First-principles data

r2SCAN-D4/SMD//B3LYP-D4 with 12 explicit outer waters gives the aqueous equilibrium [Sb(OH)3] + H4SiO4 ⇌ [Sb(H3SiO4)(OH)2(H2O)] (ligand, in any protonation state: silicate) (remark: not checked against measurements, and ωB97M-V/SMD's mean absolute error on binding constants is 1.8 log units) a base-10 logarithm of the equilibrium constant at 25 °C of -2.4.